Simulation summary

Q: What does a learned potential, quasi-harmonic to first order, on a structure that the potential relaxed and DFT didn't give for Bi1 O4 Sc1 (Cmmm)?
A: The MLIP-predicted CLTE at T = 300 K, averaged over the three axes is 3.5 ppm/°C, the mean linear thermal expansion coefficient from 300 to 1000 K predicted by a machine-learning potential is 4.8 ppm/°C, the thermodynamic Grüneisen parameter at 300 K computed with a machine-learned interatomic potential is 0.71, the thermal pressure coefficient at 300 K from a machine-learning potential is 1.79 MPa/K, the αa(300 K) from a machine-learned interatomic potential is 0.7 ppm/°C and the linear thermal expansion coefficient along the b axis at 300 K from a machine-learned potential is 3.7 ppm/°C.

Q: What does a learned potential, quasi-harmonic to first order, on a structure that the potential relaxed and DFT didn't give for Cu1 O2 Rb1 (Cmcm)?
A: The MLIP-predicted CLTE at T = 300 K, averaged over the three axes is 19.6 ppm/°C, the thermodynamic Grüneisen parameter at 300 K computed with a machine-learned interatomic potential is 0.97, the thermal pressure coefficient at 300 K from a machine-learning potential is 1.68 MPa/K, the αa(300 K) from a machine-learned interatomic potential is 52.1 ppm/°C, the linear thermal expansion coefficient along the b axis at 300 K from a machine-learned potential is 6.7 ppm/°C and the thermal expansion coefficient along the c axis at 300 K from a machine-learned potential is 0.0 ppm/°C.

Q: What does a learned potential, quasi-harmonic to first order, on a structure that the potential relaxed and DFT didn't give for Sn1 Ti3 (Pm-3m)?
A: The MLIP-predicted CLTE at T = 300 K, averaged over the three axes is 9.4 ppm/°C, the mean linear thermal expansion coefficient from 300 to 1000 K predicted by a machine-learning potential is 9.8 ppm/°C, the thermodynamic Grüneisen parameter at 300 K computed with a machine-learned interatomic potential is 1.48, the thermal pressure coefficient at 300 K from a machine-learning potential is 3.21 MPa/K, the αa(300 K) from a machine-learned interatomic potential is 9.4 ppm/°C and the linear thermal expansion coefficient along the b axis at 300 K from a machine-learned potential is 9.4 ppm/°C.

Task: estimate the a learned potential, quasi-harmonic to first order, on a structure that the potential relaxed and DFT didn't result for C1 Mg1 N2 (R-3m).
Answer: MLIP-predicted CLTE at T = 300 K, averaged over the three axes 10.7 ppm/°C, mean linear thermal expansion coefficient from 300 to 1000 K predicted by a machine-learning potential 12.5 ppm/°C, thermodynamic Grüneisen parameter at 300 K computed with a machine-learned interatomic potential 1.23, thermal pressure coefficient at 300 K from a machine-learning potential 3.01 MPa/K, αa(300 K) from a machine-learned interatomic potential 15.0 ppm/°C and linear thermal expansion coefficient along the b axis at 300 K from a machine-learned potential 15.0 ppm/°C

Q: What does a learned potential, quasi-harmonic to first order, on a structure that the potential relaxed and DFT didn't give for C1 Hf4 N3 (R-3m)?
A: The MLIP-predicted CLTE at T = 300 K, averaged over the three axes is 5.9 ppm/°C, the mean linear thermal expansion coefficient from 300 to 1000 K predicted by a machine-learning potential is 7.0 ppm/°C, the thermodynamic Grüneisen parameter at 300 K computed with a machine-learned interatomic potential is 1.77, the thermal pressure coefficient at 300 K from a machine-learning potential is 4.82 MPa/K, the αa(300 K) from a machine-learned interatomic potential is 5.9 ppm/°C and the linear thermal expansion coefficient along the b axis at 300 K from a machine-learned potential is 5.9 ppm/°C.